DFT results

Q: What does r²SCAN+rVV10 give for the (113) surface of RbLa4InTe4 [P2/m]?
A: The surface energy is 0.54 J/m2.

Task: estimate the DFT-r2SCAN result for an Al3GePd4(11-23) slab [R3, rhombohedral].
Answer: surface energy 1.44 J/m2

Task: estimate the DFT-r2SCAN result for the (100) surface of Sc2ZrTaRu4 [P4/mmm].
Answer: surface energy 2.47 J/m2

Q: What does DFT-r2SCAN give for a zinc metaborate(0001) slab [R-3, rhombohedral]?
A: The surface energy is 0.59 J/m2.

Q: What does DFT-r2SCAN give for an orthorhombic CaO3V(121) slab?
A: The surface energy is 1.10 J/m2.

Task: estimate the r²SCAN+rVV10 result for a F6Ge2O2W(10-1) slab [Pc, monoclinic] (remark: perhaps lowered by a distortion).
Answer: surface energy 0.45 J/m2

Q: What does r²SCAN+rVV10 give for an AsHf2InTe2(0001) slab [P-3m1, trigonal]?
A: The surface energy is 0.21 J/m2.

Task: estimate the DFT-r2SCAN result for the (130) surface of CaRh3Ge2 [Imma] (remark: perhaps lowered by a distortion).
Answer: surface energy 1.59 J/m2

Task: estimate the DFT-r2SCAN result for a B5LiO10Pb(010) slab [P21/c, monoclinic].
Answer: surface energy 0.64 J/m2

Q: What does DFT-PBEsol give for an AuMoN2(0001) slab [P63/mmc, hexagonal]?
A: The surface energy is 1.78 J/m2.

Task: estimate the DFT-r2SCAN result for an AlPd2Si(021) slab [P21, monoclinic].
Answer: surface energy 1.17 J/m2

Task: estimate the DFT-r2SCAN result for the (01-12) surface of PrPa2O6 [P-3m1].
Answer: surface energy 1.12 J/m2

Q: What does r²SCAN+rVV10 give for a Bi3Mn2S7SbSe(102) slab [P21/m, monoclinic]?
A: The surface energy is 0.51 J/m2.

Task: estimate the DFT-r2SCAN result for the (031) surface of TiMnCo [Imma].
Answer: surface energy 2.42 J/m2

Q: What does DFT-r2SCAN give for an O6ReTa(01-12) slab [R3, rhombohedral] (remark: may be polar)?
A: The surface energy is 0.90 J/m2.

Q: What does DFT-r2SCAN give for a N3RuZr5(111) slab [P4/mmm, tetragonal]?
A: The surface energy is 1.80 J/m2.